With PBE, we obtain for Se [Pbam] (remark: doubtful) a density of states within about 0.2 eV of the Fermi energy of 0.460 states/eV per atom and a ⟨vF⟩ of 9.064 10⁵ m/s.
Calculations on MnNiTe2 [R3m] with rev-vdW-DF2 yield a density of states within about 0.2 eV of the Fermi energy of 0.474 states/eV per atom, a ⟨vF⟩ of 4.184 10⁵ m/s, a spin polarisation near the Fermi level of 32.66 % and a max. atomic spin moment ms of 3.244 μ_B.